Simulation summary

Mn<sub>3</sub>Zn<sub>2</sub>Ge<sub>5</sub> [Aem2, orthorhombic]
functional: r2SCAN
net spin moment: 0.00 μ_B/atom

Ti<sub>4</sub>FeC<sub>5</sub> [I4/m, tetragonal]
functional: r2SCAN
average volume per atom: 9.8 Å³/atom

PtAgC [P-3m1, trigonal]
functional: r2SCAN
mass density: 13.66 g/cm³
decomposition energy (negative if stable): 346 meV per atom
crystal binding energy relative to isolated atoms: 5.10 eV atom⁻¹
density of states at the Fermi level: 0.32 per eV per atom

(NO<sub>2</sub>)Zr<sub>6</sub>(SO<sub>4</sub>)<sub>5</sub>F<sub>15</sub> [P1, triclinic]
functional: r2SCAN
modulus of rigidity (G): 6 GPa
Young's modulus E: 16 GPa

boron subarsenide [Pmna, orthorhombic]
functional: derived from diffusion Monte Carlo on cohesion (with LDA's fixed nodes) and from the RPA on formation and cohesion (on r²SCAN's orbitals)
RPA underestimation of the cohesive energy: 0.37 eV atom⁻¹

LuMgFe4Si4 [P4/mmm], double counting: fixed, bands: pbesol, kelvin: 600
functional: PBEsol+DMFT at 600 K with a fixed double counting, paramagnetic
gap in the paramagnetic DMFT spectral function: 0.0 eV
DMFT mass enhancement: 2.66
DMFT electronic specific heat coefficient per formula unit: 78.3 mJ/(mol K²)
largest long-lived local moment along one axis in paramagnetic DMFT: 1.19 Bohr magnetons
maximum DMFT instantaneous local moment √⟨m_z²⟩: 2.01 Bohr magnetons

Ti<sub>2</sub>V<sub>3</sub>P<sub>5</sub> [Pmma, orthorhombic]
functional: r²SCAN+rVV10
ΔH<sub>f</sub>: -1.06 eV atom⁻¹

Ac<sub>3</sub>BiS<sub>3</sub>(11-20) surface [R3c, rhombohedral]
functional: r²SCAN+rVV10
specific surface energy: 0.95 J m-2

Co3Pd4Be5 [P4/mmm], double counting: fixed, bands: r2scan, kelvin: 600
functional: r²SCAN+DMFT at 600 K with a fixed double counting
share of the density of states projected onto magnetic ions at the poorer gap edge in dynamical mean-field theory (0 if there is no gap or a wide band sets it): 0.00 %

MnGeO<sub>2</sub>(BO<sub>3</sub>) [P2<sub>1</sub>/c, monoclinic]
functional: r²SCAN+U
remark: the magnetic order is undecided
largest site-resolved magnetic moment: 3.43 Bohr magnetons
saturation magnetisation μ_0M_s: 0.64 T
energy advantage of parallel spin alignment over the best alternative arrangement: 0.0 meV per magnetic atom

Ti<sub>2</sub>VCN<sub>2</sub> [I4/mmm, tetragonal], spin polarization neglected
functional: r2SCAN
ΔH<sub>f</sub>: -1.46 eV atom⁻¹

CoBe<sub>2</sub> [P6/mmm, hexagonal]
functional: r2SCAN
average volume per atom: 8.5 Å³/atom

Sr<sub>2</sub>Fe<sub>3</sub>PoO<sub>6</sub> [P4<sub>2</sub>/mmc, tetragonal]
functional: r2SCAN
remark: the magnetic order is undecided
net spin moment: 0.00 μ_B/atom

Fe<sub>9</sub>O<sub>10</sub> [P-1, triclinic]
functional: r²SCAN+U
largest site-resolved magnetic moment: 3.93 Bohr magnetons
saturation magnetisation μ_0M_s: 0.35 T
energy advantage of parallel spin alignment over the best alternative arrangement: -45 meV per magnetic atom
measured: Fe0.9O (alloy, Fm-3m): saturation magnetisation = 0.276 T (low temperature, anomalous ferromagnetic-like off-stoichiometric sputtered film, antiferromagnetic in bulk, SQUID magnetometry)

MoBr<sub>2</sub>F [C2/c, monoclinic]
functional: r²SCAN+U+rVV10
largest site-resolved magnetic moment: 1.73 Bohr magnetons
saturation magnetisation μ_0M_s: 0.00 T
energy advantage of parallel spin alignment over the best alternative arrangement: -17 meV per magnetic atom

Bi<sub>2</sub>GeSe<sub>5</sub> [Pnma, orthorhombic]
functional: r²SCAN+rVV10
ΔH<sub>f</sub>: -0.37 eV atom⁻¹

LaFe<sub>4</sub>Si<sub>2</sub> [I4/mmm, tetragonal]
functional: r2SCAN
remark: the magnetic order is undecided
largest site-resolved magnetic moment: 2.88 Bohr magnetons
saturation magnetisation μ_0M_s: 0.00 T
absolute value of the spin polarization at E<sub>F</sub>: 0.00 %
energy advantage of parallel spin alignment over the best alternative arrangement: -4 meV per magnetic atom

Ba<sub>3</sub>ZrMo<sub>2</sub>O<sub>9</sub> [C2, monoclinic]
functional: r²SCAN+U
bulk modulus K: 168 GPa

Lu<sub>2</sub>WRu<sub>6</sub>Sn<sub>3</sub> [Immm, orthorhombic]
functional: r2SCAN
net spin moment: 0.00 μ_B/atom

HfCrSn<sub>2</sub> [Pmma, orthorhombic], spin polarization neglected
functional: r2SCAN
mass density: 8.80 g/cm³
crystal binding energy relative to isolated atoms: 3.64 eV atom⁻¹
density of states at the Fermi level: 1.117 per eV per atom

Ca2MgS3 [Pnma]
functional: r2SCAN
net spin moment: 0.00 μ_B/atom

Co<sub>2</sub>PdSn<sub>2</sub> [I4/mmm, tetragonal]
functional: r2SCAN
ΔH<sub>f</sub>: 0.10 eV atom⁻¹

Pt3GeSe5 [Pnma]
functional: r²SCAN+rVV10
mass density: 9.62 g/cm³
decomposition energy (negative if stable): 61 meV per atom
crystal binding energy relative to isolated atoms: 4.44 eV atom⁻¹

HfO2 [Pca21], (210) surface
functional: r2SCAN
specific surface energy: 1.57 J m-2